First-principles data

scandium oxysulfide (Sc2O2S) in P63/mmc, #194 | DFT-r2SCAN | in-plane (ab) electron effective mass: 0.72 mₑ | effective electron mass in the c direction: 1.2 mₑ
Y2MgNi in P4/mmm | DFT-r2SCAN | wavelength of the reflectance dip: 630 nm | R_min at the reflectivity dip: 50 %